Computed values

Compound; System; Functional; Calculated VBM–CBM gap [eV]; experimental value
cassiterite (stannic oxide); (1 0 0) surface plane, 7.2 Å thin film; DFT (PBE); 1.60; bulk SnO2 (P42/mnm): band gap = 3.6 eV (bulk)